{"compound": "ZrV5W2", "space_group": "No. 139", "method": "LDA", "density of states within about 0.2 eV of the Fermi level [states/eV per atom]": 1.569}